crystal; space group; system; theory; remark; result
KNa2AuO2; Pnnm; neutral O vacancy, 24-atom cell, from the pure elements; SevenNet-l3i5 (machine-learned potential); -; formation enthalpy 3.3 eV
intermetallic Ca2Au2Pb; P4/mbm, tetragonal; -; DFT-LDA; -; DOS within ~0.4 eV of EF 0.446 states/eV per atom
SnS; Pnma; (010) surface, 8.0 Å film; CHGNet 0.3.0 (machine-learned potential); -; specific surface energy 0.1 J m-2
intermetallic NiCuAl3; P-3m1, trigonal; -; SCAN; -; DOS within ~0.4 eV of EF 0.191 states/eV per atom
(11-20)-oriented HgZnSeTe surface; P3m1, trigonal; 10.8 Å film; DFT (PBEsol); -; EA 4.5 eV
intermetallic TiNbRu4Al2; R-3m, rhombohedral; neutral Ru on the Ti site, 32-atom cell; DFT (PBE); doubtful; DOS within ~0.4 eV of EF 0.468 states/eV per atom
GeBi2S2Te2; -; Br replacing S (6-fold site) in a sheet, 1 in 8; DFT (PBEsol); doubtful; E_vac − EF 4.8 eV
Mo2SeSTe2; -; 2D sheet; PBE0@PBE; doubtful; E_vac − E_VBM 6.3 eV